Q: What does TPSS give for TaW$_{4}$ [C2/m]?
A: The density of states N(E) averaged over approximately E$_{F}$ ± 0.2 eV is 0.372 states/eV per atom.